Computed values

DFT (r2SCAN) gives 197Au Mössbauer spectroscopy of LaAu3F12 (space group R-3c, No. 167) an electric quadrupole splitting at the gold nucleus of -2.07 mm/s, a Vzz(Au) of -19.4 ×10²¹ V/m² and an electric field gradient asymmetry η at the gold nucleus of 0.14.

DFT (r2SCAN) predicts that the 197Au Mössbauer spectrum of Ca5Au2Ga2 (space group Cmce) has an electric quadrupole splitting at the gold nucleus of -0.34 mm/s, a Vzz(Au) of -2.98 ×10²¹ V/m² and an electric field gradient asymmetry η at the gold nucleus of 0.69.